We ran HSE06 on In$_4$C$_2$SSe (space group I$\bar{4}$, no. 82) and found that its computed band gap is 1.27 eV.
When NbW$_3$TiC$_5$ (space group P3m1, no. 156) is calculated with PET-OMat-S (machine-learned potential), the volume is 10.8 Å³/atom.
We ran r2SCAN on MgCd$_4$S$_2$Se$_3$ (space group R3m, no. 160) (fixed MgZn$_4$S$_2$Se$_3$ cell) and found that its lowest optical phonon at the zone centre (negative if imaginary) is -32.22 cm⁻¹, its mean electronic relative permittivity is 5.698 and its long-wavelength refractive index (mean over directions) is 2.387.
We ran evGW0@r²SCAN on Ag$_2$In$_2$TeSe$_3$ (space group C2, no. 5) and found that its computed band gap is 0.75 eV.
When SrLi$_2$SiTe$_4$ (space group I$\bar{4}$2m, no. 121) (biaxially strained by +0.8% in the (001) plane) is calculated with HSE06, the strain normal to the (001) plane is -0.928 %.
We ran PBEsol on BaMgAu (space group P4/nmm, no. 129) and found that its formation energy is -0.54 eV/atom.
We ran r²SCAN+D3(BJ)-ATM on Fr$_2$CuAgTiSe$_4$ (space group C222, no. 21) and found that its static dielectric constant is 8.7.
We ran PBEsol on C54 RuAl$_2$ and found that its volume is 13.7 Å³/atom.
When Ti$_2$N$_2$O (space group I4/mmm, no. 139) (fixed Hf$_2$N$_2$O cell) is calculated with M06-2X, the computed band gap is 4.65 eV.
We ran PBEsol on Zr$_8$MgAl (space group P4/m, no. 83) and found that its formation energy is -0.09 eV/atom.
When MgHfN$_2$ (space group R$\bar{3}$m, no. 166) (P = 7.5 GPa) is calculated with PBEsol, the lowest optical phonon at the zone centre (negative if imaginary) is 177.8 cm⁻¹.
When NbMoN (space group P4/nmm, no. 129) (biaxially strained by +2% in the (001) plane) is calculated with MACE-MPA-0 (machine-learned potential), the lowest optical phonon at the zone centre (negative if imaginary) is 88.09 cm⁻¹.